First-principles data

formula	case	theory	remark	result
Si$_{0.5}$Ge$_{0.5}$(100)-2×1 surface with one hydrogen atom bonded to each end of every dimer	aniline adsorbed, 1.22 nm² periodic slab model	r2SCAN+rVV10	one random arrangement of the alloy	change in the cell's dipole moment on adsorption (positive if its positive end points outward) 0.03 e Å; zero-point correction to the adsorption energy 0.02 eV; harmonic entropy of adsorption (250 °C, 1 bar) -153 J/(mol K)
amorphous SiO$_2$ surface bearing 4.1 OH groups per nm²	trimethoxy(propyl)silane adsorbed, 1.45 nm² periodic slab model	r2SCAN+rVV10	one patch of a glass that a learned potential made; the slab has a lower form	change in the cell's dipole moment on adsorption (positive if its positive end points outward) 0.23 e Å; zero-point correction to the adsorption energy 0.09 eV; harmonic entropy of adsorption (250 °C, 1 bar) -239 J/(mol K)
bare W(110)	H2O adsorbed on a full inhibitor layer of chlorotrimethylsilane (bound by SiMe3Cl → SiC3H9* + Cl*; 2.0 per nm²), 1.48 nm² cell	r2SCAN+rVV10	includes a rearrangement of the surface	change in the cell's dipole moment on adsorption (positive if its positive end points outward) 0.03 e Å; change in work function on adsorption -0.03 eV; zero-point correction to the adsorption energy 0.08 eV; harmonic entropy of adsorption (250 °C, 1 bar) -144 J/(mol K)
β-Si$_3$N$_4$(0001) with 6.0 OH/nm² and 6.0 NH/nm²	tetraisopropoxohafnium adsorbed, 1.50 nm² periodic slab model	r2SCAN+rVV10	the slab has a lower form	change in the cell's dipole moment on adsorption (positive if its positive end points outward) 0.83 e Å; zero-point correction to the adsorption energy 0.06 eV; harmonic entropy of adsorption (250 °C, 1 bar) -264 J/(mol K)
Ru(0001) with 1 ML of H in fcc hollow sites	(cyclopentadienyl)tris(dimethylamido)hafnium adsorbed, 1.01 nm² periodic slab model	r2SCAN+rVV10	a lower, reacted state exists	change in the cell's dipole moment on adsorption (positive if its positive end points outward) 0.42 e Å; change in work function on adsorption -0.75 eV; zero-point correction to the adsorption energy 0.01 eV; harmonic entropy of adsorption (250 °C, 1 bar) -216 J/(mol K)
amorphous Ta$_2$O$_5$ surface bearing 4.7 OH groups per nm²	(ethylcyclopentadienyl)(pyrrolyl)ruthenium adsorbed, 1.27 nm² periodic slab model	r2SCAN+rVV10	one patch of a glass that a learned potential made; the slab has a lower form	change in the cell's dipole moment on adsorption (positive if its positive end points outward) 0.21 e Å; zero-point correction to the adsorption energy 0.05 eV; harmonic entropy of adsorption (250 °C, 1 bar) -207 J/(mol K)
wurtzite-type CoO(0001) surface with a bridging OH coverage of 5.7 nm⁻² (model of the native oxide of Co)	butanethiol adsorbed, 1.40 nm² periodic slab model	r2SCAN+rVV10	includes a rearrangement of the surface	change in the cell's dipole moment on adsorption (positive if its positive end points outward) 0.17 e Å; zero-point correction to the adsorption energy 0.01 eV; harmonic entropy of adsorption (250 °C, 1 bar) -179 J/(mol K)
Si(110) slab with one H adsorbed on each Si atom of the top layer	PH3 adsorbed, 1.25 nm² periodic slab model	r2SCAN+rVV10	-	change in the cell's dipole moment on adsorption (positive if its positive end points outward) 0.08 e Å; zero-point correction to the adsorption energy 0.02 eV; harmonic entropy of adsorption (250 °C, 1 bar) -96 J/(mol K)